Simulation summary

Within WC, WSi$_{3}$C$_{4}$ in #156 (remark: doubtful: it includes the strain energy of another functional's geometry) is found to have a heat of formation of 0.06 eV atom⁻¹.